Computed values

rev-vdW-DF2//r2SCAN+rVV10 gives the reaction C4H9S* + H2O → BuSH + OH* at a full inhibitor layer of butanethiol (bound by BuSH → C4H9S* + ½ H2; 6.1 per nm²) on W (110), bare (1.48 nm² surface unit cell) (remark: r2SCAN+rVV10 missed its lab check on layers' densities and losses) a transition-state energy (relative to the separated reactants) of 0.48 eV, a reaction energy (from the separated reactants to the adsorbed products) of 0.32 eV, a reaction energy (from the separated reactants to the separated products) of 1.37 eV and a desorption energy of the gaseous product of 1.05 eV.